{"compound": "NbO5Sc2", "space_group": "Cmcm, No. 63", "method": "r²SCAN", "theoretical least direct gap [eV]": 0.30}